Computed values

compound, space group, functional, result
ZnY2B2, "Cmmm, #65", DFT-r2SCAN, field gradient Vzz (Y) 3.98 ×10²¹ V/m²; field gradient's asymmetry (Y) 0.07; field gradient Vzz (Zn) 2.52 ×10²¹ V/m²; field gradient's asymmetry (Zn) 0.46; quadrupole coupling size (Zn) 7.44 MHz; highest NQR line (Zn) 2.15 MHz
CaNi2Ir3, P6/mmm, DFT-r2SCAN, field gradient Vzz (Ca) 0.96 ×10²¹ V/m²; field gradient's asymmetry (Ca) 0.00; quadrupole coupling size (Ca) 0.950 MHz; highest NQR line (Ca) 0.204 MHz; field gradient Vzz (Ni) -0.79 ×10²¹ V/m²; field gradient's asymmetry (Ni) 0.00
TiPN3, "C2/c, #15", DFT-r2SCAN, field gradient Vzz (P) -2.57 ×10²¹ V/m²; field gradient's asymmetry (P) 0.24
Zn6Cu5Ru, "Immm, #71", DFT-r2SCAN, field gradient Vzz (Ru) -2.72 ×10²¹ V/m²; field gradient's asymmetry (Ru) 0.61; quadrupole coupling size (Ru) 30.2 MHz; highest NQR line (Ru) 8.53 MHz
NiMg2Tl3F9, "P-3m1, #164", r2SCAN+U, field gradient Vzz (Mg) 0.013 ×10²¹ V/m²; field gradient's asymmetry (Mg) 0.04; quadrupole coupling size (Mg) 0.065 MHz; highest NQR line (Mg) 0.019 MHz; field gradient Vzz (Ni) 0.00 ×10²¹ V/m²
K2MnU2Te6, C2/m, r2SCAN+rVV10, field gradient Vzz (K) -1.05 ×10²¹ V/m²; field gradient's asymmetry (K) 0.09; quadrupole coupling size (K) 1.54 MHz; highest NQR line (K) 0.770 MHz; field gradient Vzz (Mn) 0.21 ×10²¹ V/m²; field gradient's asymmetry (Mn) 0.76
Al3RhSc3Si2, "P-62m, #189", DFT-r2SCAN, field gradient Vzz (Sc) 1.35 ×10²¹ V/m²; field gradient's asymmetry (Sc) 0.54; quadrupole coupling size (Sc) 7.19 MHz; highest NQR line (Sc) 1.49 MHz; field gradient Vzz (Rh) 2.07 ×10²¹ V/m²; field gradient's asymmetry (Rh) 0.00
BiPbCa4F, "Cmcm, #63", r2SCAN+rVV10, field gradient Vzz (Pb) -7.77 ×10²¹ V/m²; field gradient's asymmetry (Pb) 0.78; field gradient Vzz (Bi) 4.26 ×10²¹ V/m²; field gradient's asymmetry (Bi) 0.55; quadrupole coupling size (Bi) 43.4 MHz; highest NQR line (Bi) 7.06 MHz
Mn2TlCs3Br8, "P-3m1, #164", r2SCAN+U+rVV10, field gradient Vzz (Tl) -6.24 ×10²¹ V/m²; field gradient's asymmetry (Tl) 0.00; field gradient Vzz (Mn) -3.38 ×10²¹ V/m²; field gradient's asymmetry (Mn) 0.00; quadrupole coupling size (Mn) 27.0 MHz; highest NQR line (Mn) 8.10 MHz
Al9Mn2, "P2_1/c, #14", DFT-r2SCAN, field gradient Vzz (Mn) 2.37 ×10²¹ V/m²; field gradient's asymmetry (Mn) 0.66; quadrupole coupling size (Mn) 19.0 MHz; highest NQR line (Mn) 5.31 MHz
In3TlF10, "Pmma, #51", DFT-r2SCAN, field gradient Vzz (Tl) -7.43 ×10²¹ V/m²; field gradient's asymmetry (Tl) 0.71
Sn2GaMg9, "P4/mmm, #123", DFT-r2SCAN, field gradient Vzz (Ga) -1.19 ×10²¹ V/m²; field gradient's asymmetry (Ga) 0.00; quadrupole coupling size (Ga) 4.93 MHz; highest NQR line (Ga) 2.46 MHz
UTlNaF6, "P-31c, #163", r2SCAN+U, field gradient Vzz (Na) 0.126 ×10²¹ V/m²; field gradient's asymmetry (Na) 0.00; quadrupole coupling size (Na) 0.317 MHz; highest NQR line (Na) 0.158 MHz; field gradient Vzz (Tl) -0.55 ×10²¹ V/m²; field gradient's asymmetry (Tl) 0.00
Al4Au4La, "P4_2/nmc, #137", DFT-r2SCAN, field gradient Vzz (La) -7.45 ×10²¹ V/m²; field gradient's asymmetry (La) 0.00; quadrupole coupling size (La) 37.1 MHz; highest NQR line (La) 7.95 MHz; field gradient Vzz (Al) 0.85 ×10²¹ V/m²; field gradient's asymmetry (Al) 0.15
Zn2Ni3P, "R-3m, #166", DFT-r2SCAN, field gradient Vzz (Ni) 4.84 ×10²¹ V/m²; field gradient's asymmetry (Ni) 0.48; quadrupole coupling size (Ni) 19.0 MHz; highest NQR line (Ni) 9.83 MHz; field gradient Vzz (Zn) -5.12 ×10²¹ V/m²; field gradient's asymmetry (Zn) 0.00
SnNiGd, "Pnma, #62", DFT-r2SCAN, field gradient Vzz (Gd) 4.37 ×10²¹ V/m²; field gradient's asymmetry (Gd) 0.71; quadrupole coupling size (Gd) 134 MHz; highest NQR line (Gd) 72.5 MHz; field gradient Vzz (Ni) 2.29 ×10²¹ V/m²; field gradient's asymmetry (Ni) 0.92
CoNi8, I4/mmm, DFT-r2SCAN, field gradient Vzz (Co) -3.04 ×10²¹ V/m²; field gradient's asymmetry (Co) 0.00; quadrupole coupling size (Co) 30.8 MHz; highest NQR line (Co) 6.61 MHz
C18H17ClFNOS, "P2_1, #4", r2SCAN+rVV10, field gradient Vzz (O) -18.2 ×10²¹ V/m²; field gradient's asymmetry (O) 0.28; quadrupole coupling size (O) 11.3 MHz; highest NQR line (O) 3.33 MHz; field gradient Vzz (N) -9.95 ×10²¹ V/m²; field gradient's asymmetry (N) 0.20
Ga2PtTi3, "P4/mmm, #123", DFT-r2SCAN, field gradient Vzz (Ga) -8.91 ×10²¹ V/m²; field gradient's asymmetry (Ga) 0.00; quadrupole coupling size (Ga) 36.9 MHz; highest NQR line (Ga) 18.4 MHz
CuCo(SO4)2, P21/c, r2SCAN+U, field gradient Vzz (Cu) -15.3 ×10²¹ V/m²; field gradient's asymmetry (Cu) 0.05; quadrupole coupling size (Cu) 81.4 MHz; highest NQR line (Cu) 40.7 MHz; field gradient Vzz (Co) -9.25 ×10²¹ V/m²; field gradient's asymmetry (Co) 0.18
Mo8Nb, "I4/mmm, #139", DFT-r2SCAN, field gradient Vzz (Nb) -0.93 ×10²¹ V/m²; field gradient's asymmetry (Nb) 0.00; quadrupole coupling size (Nb) 7.21 MHz; highest NQR line (Nb) 1.20 MHz
Nb6GdCsCl18, "R3, #146", r2SCAN+rVV10, field gradient Vzz (Cs) 1.02 ×10²¹ V/m²; field gradient's asymmetry (Cs) 0.00; quadrupole coupling size (Cs) 0.085 MHz; highest NQR line (Cs) 0.018 MHz; field gradient Vzz (Gd) -1.86 ×10²¹ V/m²; field gradient's asymmetry (Gd) 0.00
Ni12SiB5, "Immm, #71", DFT-r2SCAN, field gradient Vzz (Si) -1.78 ×10²¹ V/m²; field gradient's asymmetry (Si) 0.72
SnZnP2, "P-4m2, #115", DFT-r2SCAN, field gradient Vzz (Zn) 0.43 ×10²¹ V/m²; field gradient's asymmetry (Zn) 0.00; quadrupole coupling size (Zn) 1.26 MHz; highest NQR line (Zn) 0.377 MHz; field gradient Vzz (Sn) -0.62 ×10²¹ V/m²; field gradient's asymmetry (Sn) 0.00